{"formula": "reaction Ru(dmpd)* + O* → Ru(CH3C(CH2)CHC(CH2)CH2)* + OH* on Ru(10-15)", "case": "dmpd: 2,4-dimethylpentadienyl", "xc": "harmonic transition-state theory on RPBE//rev-vdW-DF2", "log10(kf/s⁻¹) at 200 °C, per site at unit coverages": -5.1, "log10(kf/s⁻¹) at 300 °C, per site at unit coverages": -2.0, "log10(kf/s⁻¹) at 400 °C, per site at unit coverages": 0.2, "log10 kb (s⁻¹ per site, unit coverages) at 300 °C": -0.4}
{"formula": "H abstraction from NH3* to give NH2* and H* on Mo(110) bearing 1.7 PhEt per nm²", "case": "1.75 nm² cell, PhEt: ethylbenzene", "xc": "harmonic transition-state theory on RPBE//rev-vdW-DF2", "remark": "the search may have missed a lower arrangement of the layer", "log10 of the forward rate coefficient in s⁻¹ at 200 °C": 5.8, "log10 of the forward rate coefficient in s⁻¹ at 300 °C": 6.9, "log10 of the forward rate coefficient in s⁻¹ at 400 °C": 7.7, "log10 kb (s⁻¹ per site, unit coverages) at 300 °C": 0.4}
{"formula": "the reaction Mo(N(CH3)2)3(NH3)* → Mo(N(CH3)2)2(NH3)* + N(CH3)2* on Mo/N-terminated β-Mo2N(001)", "xc": "harmonic transition-state theory on optB88-vdW//rev-vdW-DF2", "remark": "the same calculation in rev-vdW-DF2 missed its lab check on barriers", "log10 of the forward rate coefficient in s⁻¹ at 200 °C": 11.7, "log10 of the forward rate coefficient in s⁻¹ at 300 °C": 11.9, "log10 of the forward rate coefficient in s⁻¹ at 400 °C": 12.1, "log10 kb (s⁻¹ per site, unit coverages) at 300 °C": 3.4}
{"formula": "the reaction Rh(CH3)(PF3)2* + H* → Rh(PF3)2* + CH4* on Rh(111)", "xc": "harmonic transition-state theory on rev-vdW-DF2", "remark": "this method missed its lab check on barriers", "log10(kf/s⁻¹) at 200 °C, per site at unit coverages": 6.6, "log10(kf/s⁻¹) at 300 °C, per site at unit coverages": 7.8, "log10(kf/s⁻¹) at 400 °C, per site at unit coverages": 8.6, "log10 kb (s⁻¹ per site, unit coverages) at 300 °C": 5.7}
{"formula": "Al(C2H5)Cl2(a) → Al(C2H5)Cl(a) + Cl(a) on Al3Sc(111)-Al/Sc", "xc": "harmonic transition-state theory on optB88-vdW//rev-vdW-DF2", "remark": "the same calculation in rev-vdW-DF2 missed its lab check on barriers", "log10 of the forward rate coefficient in s⁻¹ at 200 °C": 11.9, "log10 of the forward rate coefficient in s⁻¹ at 300 °C": 12.1, "log10 of the forward rate coefficient in s⁻¹ at 400 °C": 12.2, "log10 kb (s⁻¹ per site, unit coverages) at 300 °C": 10.5, "log10 of the reaction probability per gas-surface collision at 300 °C": 0.0}
{"formula": "the reaction SiHOC(CH3)(CHC(CH3)(O))* → acac* + SiH* on Ni(111)", "case": "acac: acetylacetonate", "xc": "harmonic transition-state theory on r2SCAN+rVV10//rev-vdW-DF2", "remark": "the same calculation in rev-vdW-DF2 missed its lab check on barriers", "log10 of the forward rate coefficient in s⁻¹ at 200 °C": 5.5, "log10 of the forward rate coefficient in s⁻¹ at 300 °C": 6.8, "log10 of the forward rate coefficient in s⁻¹ at 400 °C": 7.8, "log10 kb (s⁻¹ per site, unit coverages) at 300 °C": 9.4}
{"formula": "*AlH(CH3)2Br + *TiBr3 → *Ti(CH3)Br3 + *AlH(CH3)Br on Al-terminated Al3Ti(110)", "xc": "harmonic transition-state theory on optB88-vdW//rev-vdW-DF2", "remark": "the same calculation in rev-vdW-DF2 missed its lab check on barriers; the program warned about an electronic state", "log10(kf/s⁻¹) at 200 °C, per site at unit coverages": 7.4, "log10(kf/s⁻¹) at 300 °C, per site at unit coverages": 8.2, "log10(kf/s⁻¹) at 400 °C, per site at unit coverages": 8.7, "log10 kb (s⁻¹ per site, unit coverages) at 300 °C": 6.1}
{"formula": "*AlH(CH3)2 + *NiCl2 → *AlH(CH3)2Cl + *NiCl on the mixed Al/Ni-terminated NiAl(110) surface", "xc": "harmonic transition-state theory on RPBE//rev-vdW-DF2", "remark": "only an estimate, as no saddle converged; further bonds break past the saddle", "log10(kf/s⁻¹) at 200 °C, per site at unit coverages": -0.8, "log10(kf/s⁻¹) at 300 °C, per site at unit coverages": 1.3, "log10(kf/s⁻¹) at 400 °C, per site at unit coverages": 2.9, "log10 kb (s⁻¹ per site, unit coverages) at 300 °C": 4.9}
{"formula": "the reaction Ir(cyclo[CCH2CH2CHCHCH2CH2CH])(EtCp)* → Ir(EtCp)* + cyclo[CCH2CH2CHCHCH2CH2CH]* on Ir(211)", "xc": "harmonic transition-state theory on r2SCAN+rVV10//rev-vdW-DF2", "remark": "the same calculation in rev-vdW-DF2 missed its lab check on barriers; the barrier may be far too high, as the path may not begin at the reactant's lowest pose; only an estimate, as no saddle converged", "log10 of the forward rate coefficient in s⁻¹ at 200 °C": -12.3, "log10 of the forward rate coefficient in s⁻¹ at 300 °C": -7.4, "log10 of the forward rate coefficient in s⁻¹ at 400 °C": -4.0, "log10 kb (s⁻¹ per site, unit coverages) at 300 °C": -12.2}
{"formula": "the reaction SiH3SiH2SiH2* → SiH2SiH2* + SiH3* on Ni-terminated δ-Ni2Si(100) (axes b < a < c)", "xc": "harmonic transition-state theory on rev-vdW-DF2", "remark": "this method missed its lab check on barriers; an adsorbate has partly split; an earlier saddle may be higher", "log10 of the forward rate coefficient in s⁻¹ at 200 °C": 10.9, "log10 of the forward rate coefficient in s⁻¹ at 300 °C": 11.2, "log10 of the forward rate coefficient in s⁻¹ at 400 °C": 11.4}
{"formula": "reaction CHNH2* → NH2* + CH* on Si/Ti-terminated C54-TiSi2(131) (axes a < b < c)", "xc": "harmonic transition-state theory on rev-vdW-DF2", "remark": "this method missed its lab check on barriers", "log10 of the forward rate coefficient in s⁻¹ at 200 °C": 5.8, "log10 of the forward rate coefficient in s⁻¹ at 300 °C": 7.2, "log10 of the forward rate coefficient in s⁻¹ at 400 °C": 8.2, "log10 kb (s⁻¹ per site, unit coverages) at 300 °C": 0.7}
{"formula": "the reaction AlH2(N(CH3)3)* → AlH2* + N(CH3)3* on Al/Ir-terminated IrAl(110)", "xc": "harmonic transition-state theory on r2SCAN+rVV10//rev-vdW-DF2", "remark": "the same calculation in rev-vdW-DF2 missed its lab check on barriers; a bond is so stretched that an adsorbate may be little more than its pieces; only an estimate, as no saddle converged", "log10 of the forward rate coefficient in s⁻¹ at 200 °C": 4.0, "log10 of the forward rate coefficient in s⁻¹ at 300 °C": 5.7, "log10 of the forward rate coefficient in s⁻¹ at 400 °C": 7.0, "log10 kb (s⁻¹ per site, unit coverages) at 300 °C": 7.3}